Calculated properties

Formula, Symmetry, Case, Method, net spin moment [μB per atom]
NiFeF₆, R-3, at 8 GPa, DFT-r2SCAN, 0.75